When the MoCl₂(CO)⁻ + CO⁺ ion-pair channel of gas-phase MoCl₂(CO)₂ under electron impact is calculated with PBE0-D3(BJ)//ωB97X-D3(BJ) (remark: not checked against measurements), the 0 K thermochemical limit for the reaction is 13.44 eV.
When the gas-phase dissociative ionization e⁻ + HfEtCl2 → HfEtCl⁺ (rearranged) + Cl + 2 e⁻ is calculated with PBE0-D3(BJ)//ωB97X-D3(BJ) (remark: not checked against measurements), the 0 K thermochemical limit for the reaction is 11.73 eV.
When the gas-phase ion-pair formation e⁻ + TiCpMe → TiMe⁺ + Cp⁻ + e⁻ is calculated with ωB97M-V//ωB97X-D3(BJ) (remark: not checked against measurements; unsure, as CCSD(T) disagrees), the 0 K thermochemical limit for the reaction is 8.81 eV.
When the gas-phase dissociative electron attachment e⁻ + Zr(vinyl)Cl3 → ZrCl3⁻ + C2H3 is calculated with CCSD(T)//ωB97X-D3(BJ) (remark: not checked against measurements; a ground state's spin is unsure), the 0 K thermochemical limit for the reaction is 1.95 eV.
When the gas-phase dissociative ionization e⁻ + Ti(SiMe3)Cl3 → TiCl3 + SiMe3⁺ + 2 e⁻ is calculated with ωB97M-V//ωB97X-D3(BJ) (remark: not checked against measurements), the 0 K thermochemical limit for the reaction is 7.94 eV.
When the gas-phase dissociative electron attachment e⁻ + CH2ClCH2Cl → CH2ClCH2 + Cl⁻ (parent molecule: 1,2-dichloroethane) is calculated with B2GP-PLYP-D3(BJ)//ωB97X-D3(BJ) (remark: not checked against measurements), the 0 K thermochemical limit for the reaction is -0.06 eV.
When Br atom elimination from WCl₃Br₂ upon gas-phase electron capture to leave the WCl₃Br⁻ anion is calculated with PBE0-D3(BJ)//ωB97X-D3(BJ) (remark: not checked against measurements), the 0 K thermochemical limit for the reaction is -0.02 eV.
We ran r2SCAN-D4//ωB97X-D3(BJ) on the reaction GeF(OH)₂(g) + e⁻ → GeF(OH)⁺(g) + OH(g) + 2e⁻ (remark: not checked against measurements) and found that its 0 K thermochemical limit for the reaction is 12.49 eV.
When the gas-phase dissociative ionization e⁻ + BMe2(iPr) → BMe(iPr)⁺ + CH3 + 2 e⁻ is calculated with CCSD(T)//ωB97X-D3(BJ) (remark: not checked against measurements), the 0 K thermochemical limit for the reaction is 10.31 eV.
We ran B2GP-PLYP-D3(BJ)//ωB97X-D3(BJ) on the IrClBr₂ + Cl⁻ channel of DEA to gaseous IrCl₂Br₂ (remark: not checked against measurements; a ground state's spin is unsure) and found that its 0 K thermochemical limit for the reaction is -1.16 eV.
When the gas-phase electron-impact dissociative ionization e + PtH₂ → PtH⁺ + H + 2e is calculated with B2GP-PLYP-D3(BJ)//ωB97X-D3(BJ) (remark: not checked against measurements), the 0 K thermochemical limit for the reaction is 12.45 eV.
We ran PBE0-D3(BJ)//ωB97X-D3(BJ) on the gas-phase ion-pair formation e⁻ + Y(OMe) → Y⁺ + OCH3⁻ + e⁻ (remark: not checked against measurements; a ground state's spin is unsure) and found that its 0 K thermochemical limit for the reaction is 9.81 eV.
We ran r2SCAN-D4//ωB97X-D3(BJ) on the SiBrI + Cl⁻ channel of DEA to gaseous SiClBrI (remark: not checked against measurements) and found that its 0 K thermochemical limit for the reaction is -0.40 eV.
When ion-pair production in the gas phase (e + [AlBr₃]2 → AlBr₃⁺ + AlBr₃⁻ + e) is calculated with PBE0-D3(BJ)//ωB97X-D3(BJ) (remark: not checked against measurements), the 0 K thermochemical limit for the reaction is 9.95 eV.
When the gas-phase ion-pair formation e⁻ + AlMe2(OH) → AlMe(OH)⁺ + CH3⁻ + e⁻ is calculated with CCSD(T)//ωB97X-D3(BJ) (remark: not checked against measurements), the 0 K thermochemical limit for the reaction is 10.07 eV.
When gas-phase dissociative attachment (e + Ti(SH)₂ → SH⁻ + Ti(SH)) is calculated with PBE0-D3(BJ)//ωB97X-D3(BJ) (remark: not checked against measurements), the 0 K thermochemical limit for the reaction is 1.49 eV.
We ran B2GP-PLYP-D3(BJ)//ωB97X-D3(BJ) on the gas-phase dissociative ionization e⁻ + RuMeCl2 → RuCl2⁺ + CH3 + 2 e⁻ (remark: not checked against measurements) and found that its 0 K thermochemical limit for the reaction is 11.54 eV.
When the F⁻ + CCl₂⁺ ion-pair channel of gas-phase CFCl₂ under electron impact is calculated with CCSD(T)//ωB97X-D3(BJ) (remark: not checked against measurements), the 0 K thermochemical limit for the reaction is 9.97 eV.
We ran ωB97M-V//ωB97X-D3(BJ) on the gas-phase dissociative electron attachment e⁻ + HfCl3(NHMe) → HfCl2(NHMe)⁻ + Cl (remark: not checked against measurements) and found that its 0 K thermochemical limit for the reaction is 4.44 eV.
We ran CCSD(T)//ωB97X-D3(BJ) on the gas-phase electron-impact dissociative ionization e + WF₂Cl₃ → WFCl₃⁺ + F + 2e (remark: not checked against measurements) and found that its 0 K thermochemical limit for the reaction is 12.78 eV.
We ran r2SCAN-D4//ωB97X-D3(BJ) on the gas-phase dissociative ionization e⁻ + SiH3CH2SiH2Me → CH3SiH2CH2SiH2⁺ (rearranged) + H + 2 e⁻ (parent molecule: 1,3-disilabutane) (remark: not checked against measurements) and found that its 0 K thermochemical limit for the reaction is 10.04 eV.
We ran PBE0-D3(BJ)//ωB97X-D3(BJ) on the gas-phase ion-pair formation e⁻ + GeHMeCl → GeHMe⁺ + Cl⁻ + e⁻ (remark: not checked against measurements) and found that its 0 K thermochemical limit for the reaction is 7.97 eV.
When the gas-phase ion-pair formation e⁻ + GaMe3(CO) → GaMe2(CO)⁺ + CH3⁻ + e⁻ is calculated with ωB97M-V//ωB97X-D3(BJ) (remark: not checked against measurements), the 0 K thermochemical limit for the reaction is 8.82 eV.
When dissociative electron attachment to gas-phase AlF(OH)₂ producing AlF(OH)⁻ and OH is calculated with ωB97M-V//ωB97X-D3(BJ) (remark: not checked against measurements), the 0 K thermochemical limit for the reaction is 3.77 eV.